Computed values

DFT-r2SCAN predicts that IrRh [No. 166] has a rigidity modulus of 203 GPa, a modulus of elasticity of 506 GPa, a Poisson's ratio of 0.25, a density ρ of 17.6 g/cm³, a hydrostatic bulk modulus of 333 GPa and a universal anisotropic index of 0.22.

r²SCAN+rVV10 predicts that CsLiBr2 [P4/nmm] has a rigidity modulus of 7.5 GPa, a modulus of elasticity of 19.9 GPa, a Poisson's ratio of 0.32, a density ρ of 3.85 g/cm³, a hydrostatic bulk modulus of 18.0 GPa and a universal anisotropic index of 5.2.